Computed values

Calculations on Hf$_4$C$_2$O [C2/m, #12] with r²SCAN yield a modulus of rigidity of 121 GPa and an E of 301 GPa. Calculations on ZnAgTi$_4$ [P4/mmm, #123] with r²SCAN yield a modulus of rigidity of 58 GPa and an E of 151 GPa. With r2SCAN+rVV10, we obtain for Ag$_2$SiTe$_3$ [Imm2, #44] a modulus of rigidity of 13 GPa and an E of 36 GPa. With r2SCAN+U+rVV10, we obtain for FeVSbO6 [P42nm] a modulus of rigidity of 114 GPa and an E of 294 GPa. Calculations on Fe$_3$MnSi$_4$ [R3, #146] with GGA-PBEsol yield a modulus of rigidity of 147 GPa and an E of 367 GPa. Calculations on Ni$_2$Ta$_4$C [Fd$\bar{3}$m, #227] with r²SCAN yield a modulus of rigidity of 114 GPa and an E of 297 GPa. Calculations on Sr$_3$Ge$_2$B$_6$O$_{16}$ [P$\bar{1}$, #2] with r²SCAN yield a modulus of rigidity of 51 GPa and an E of 129 GPa. With r²SCAN, we obtain for BiMg2O2(PO4) [Cmcm] a modulus of rigidity of 50 GPa and an E of 127 GPa. With r2SCAN+U, we obtain for V$_{16}$Mg$_3$CuO$_{36}$ [P1, #1] a modulus of rigidity of 43 GPa and an E of 108 GPa. With r2SCAN+rVV10, we obtain for BeAg2GeSe4 [I-4, No. 82] a modulus of rigidity of 15 GPa and an E of 42 GPa. With r²SCAN, we obtain for NiCu3Al6 [P3m1] a modulus of rigidity of 77 GPa and an E of 191 GPa. Calculations on L11 PtPd with r²SCAN yield a modulus of rigidity of 58 GPa and an E of 159 GPa. With r²SCAN, we obtain for Mg$_2$Na$_3$SbS$_6$ [C2/m, #12] a modulus of rigidity of 34 GPa and an E of 83 GPa. Calculations on FePdF6 [R-3] with r2SCAN+U yield a modulus of rigidity of 29 GPa and an E of 69 GPa. Calculations on Bi$_2$GeO$_5$ [Cmc2$_1$, #36] with r²SCAN yield a modulus of rigidity of 44.8 GPa and an E of 110 GPa. Calculations on Y$_2$Sr$_2$O$_5$ [Cmcm, #63] with r²SCAN yield a modulus of rigidity of 54 GPa and an E of 140 GPa. With r2SCAN+rVV10, we obtain for ZrNa$_2$S$_3$ [C2/m, #12] a modulus of rigidity of 33 GPa and an E of 82 GPa. With r²SCAN, we obtain for monobasic lead sulfate [C2/m, #12] a modulus of rigidity of 15 GPa and an E of 40 GPa. Calculations on Zn$_3$AgSc$_4$ [P4/mmm, #123] with r²SCAN yield a modulus of rigidity of 45 GPa and an E of 114 GPa. Calculations on Cr$_4$Al$_3$Mg$_4$LuS$_{16}$ [P2/m, #10] with r²SCAN yield a modulus of rigidity of 35 GPa and an E of 93 GPa. Calculations on Ti8ON4 [P-4m2] with r²SCAN yield a modulus of rigidity of 88 GPa and an E of 232 GPa. Calculations on Sn$_6$CoSc$_2$ [Cmmm, #65] with r²SCAN yield a modulus of rigidity of 43 GPa and an E of 109 GPa. Calculations on CsCl-type CoFe with r²SCAN yield a modulus of rigidity of 119 GPa and an E of 297 GPa. In experiments on NaF (Fm-3m), the shear modulus is 31.4 GPa and the Young's modulus is 76 GPa. With r2SCAN+rVV10, we obtain for rock-salt sodium fluoride [Fm$\bar{3}$m, #225] a modulus of rigidity of 37 GPa and an E of 91 GPa.